crystal, space group, system, method, result
orthorhombic HgP2, Pna21, -, r²SCAN, "single-axis rms displacement u_rms (Hg, 298 K) 0.130 Å; single-axis rms displacement u_rms (P, 298 K) 0.093 Å"
triclinic Li3B7O12, P-1, n-type conduction, HSE06+SOC, Seebeck coefficient α for a doping density of 1e+18/cm³ at 900 K -597 μV K⁻¹; Seebeck coefficient α for a doping density of 1e+19/cm³ at 900 K -400 μV K⁻¹; Seebeck coefficient α for a doping density of 1e+20/cm³ at 900 K -210 μV K⁻¹; Seebeck coefficient α for a doping density of 1e+21/cm³ at 900 K -56 μV K⁻¹
tetragonal Ba9Ge4O, I4/m, holes in the valence band, HSE06+SOC, Seebeck coefficient α for a doping density of 1e+18/cm³ at room temperature 598 μV K⁻¹; Seebeck coefficient α for a doping density of 1e+19/cm³ at room temperature 402 μV K⁻¹; Seebeck coefficient α for a doping density of 1e+20/cm³ at room temperature 219 μV K⁻¹; Seebeck coefficient α for a doping density of 1e+21/cm³ at room temperature 72 μV K⁻¹
monoclinic Cu4MnSi2S7, C2, -, r²SCAN, "single-axis rms displacement u_rms (Cu, 298 K) 0.122 Å; single-axis rms displacement u_rms (Mn, 298 K) 0.114 Å; single-axis rms displacement u_rms (Si, 298 K) 0.084 Å; single-axis rms displacement u_rms (S, 298 K) 0.092 Å"